First-principles data

| crystal | case | method | Hirshfeld charge per Cl atom [e] | Hirshfeld ρ_s per Cl atom |
|---|---|---|---|---|
| gaseous Cl2⁺ | doublet, cation of: chlorine | ωB97X-D3(BJ) | 0.50 | 0.50 |